Calculations on RhNi5In3Sn3 in Pmm2 with HISS yield a density of states within about 0.4 eV of the Fermi level of 0.321 states/eV per atom. With r²SCAN, we obtain for a Ga_Al center in FeAlGe in P4_2/mmc, tetragonal (12.5% Ga doping) a lattice constant a of 4.017 Å, a lattice constant c of 5.365 Å, a mean distance from the doped site to its 10 nearest neighbours of 2.653 Å and a change in volume per atom of 0.101 %. Calculations on the (11-20) surface plane of PtBi2Se in R-3m, rhombohedral (5.9 Å thick) with HSE06 yield a work function of 4.50 eV. Calculations on HfNH in F-43m, cubic with DSH yield a calculated widest gap near the Fermi level of 3.000 eV and a calculated gap between filled and empty levels of 3.000 eV. Calculations on a v_Nb^{×} center (site 1 of 5) in TaNb14Mo in P4/mmm, tetragonal (supercell size: 32 atoms, reference: pure elements) with HSE06 (remark: doubtful: it includes the strain energy of another functional's geometry) yield a formation energy of 3.06 eV. With r²SCAN, we obtain for the (100) surface plane of CaCuSn in P4/nmm, tetragonal (4.4 Å thick) (remark: doubtful) a density of states within about 0.2 eV of the Fermi level of 0.540 states/eV per atom. Calculations on the (100) surface plane of Y5SnS4 in I4/m, tetragonal (13.3 Å thick) with MACE-MPA-0 (machine-learned potential) yield a surface energy of 0.75 J/m². Calculations on ordered Ba0.5Sr0.5PdGa in P-3m1, trigonal with r²SCAN yield a density of states within about 0.4 eV of the Fermi level of 0.699 states/eV per atom.